Simulation summary

Within r2SCANh, orthorhombic radium titanium oxide (RaTiO3) (Amm2) is found to have an energy of formation of -3.3 eV per atom.